First-principles data

Within DFT-r2SCAN, Mg$_2$CdO$_3$ in P$\bar{3}$m1, trigonal (ε$_{biax}$ = +0.8% in the (10$\bar{1}$0) plane) is found to have a theoretical minimum vertical band gap of 2.720 eV.